DFT results

[PET-MAD-S 1.6 (machine-learned potential)] W2CSi (space group Pmc21) (remark: without LO-TO splitting): highest Γ-point phonon frequency = 712 cm-1
[HSE06] barium titanium tin oxide Ba2TiSnO6 (space group Fm-3m) (remark: without LO-TO splitting): highest Γ-point phonon frequency = 774 cm-1
[EAM (force field)] gamma-titanium aluminide (space group P4/mmm), under uniaxial strain of -3% in the [001] direction (remark: without LO-TO splitting): highest Γ-point phonon frequency = 432 cm-1
[rVV10] Si2Te3 (space group R-3m), on the lattice of Ge2Te3 (remark: without LO-TO splitting): highest Γ-point phonon frequency = 276 cm-1
[PET-MAD-S 1.6 (machine-learned potential)] In5GaAs3P3 (space group P3m1) (remark: without LO-TO splitting): highest Γ-point phonon frequency = 332 cm-1
[HSEsol+SOC] sodium silver oxide NaAgO2 (space group C2/c) (remark: without LO-TO splitting): highest Γ-point phonon frequency = 629 cm-1
[r²SCAN] Ba6STeSe4 (space group C2/m) (remark: without LO-TO splitting): highest Γ-point phonon frequency = 183 cm-1
[r²SCAN] dicobalt nitride (space group Pnnm) (remark: without LO-TO splitting): highest Γ-point phonon frequency = 614 cm-1
[PET-OMat-S (machine-learned potential)] Zr-Cr compound Zr5Cr (space group Cmmm) (remark: doubtful: it relaxed to a cell whose proportions differ from the given one's by over 8%; without LO-TO splitting): highest Γ-point phonon frequency = 210 cm-1
[BEEF-vdW] fluorite-type PtSn2 (space group Fm-3m) (remark: without LO-TO splitting): highest Γ-point phonon frequency = 128 cm-1
[PBEsol] Ni-Sn compound NiSn2 (space group Pnnm) (remark: without LO-TO splitting): highest Γ-point phonon frequency = 245 cm-1
[PBEsol] Hg4Se3Te (space group R3m), +1.2% (11-20) biaxial strain (remark: without LO-TO splitting): highest Γ-point phonon frequency = 168 cm-1
[HSE06] Cu-Al compound CuAl (space group Pm-3m), +0.8% (001) biaxial strain (remark: without LO-TO splitting): highest Γ-point phonon frequency = 241 cm-1
[PBEsol] Ru4C2SSe (space group P-6m2) (remark: without LO-TO splitting): highest Γ-point phonon frequency = 488 cm-1
[PBEsol] CsRb3Tl2Ag2Te4 (space group Pm) (remark: without LO-TO splitting): highest Γ-point phonon frequency = 147 cm-1
[PBEsol] Ga2In2AsSb3 (space group R3m) (remark: without LO-TO splitting): highest Γ-point phonon frequency = 213 cm-1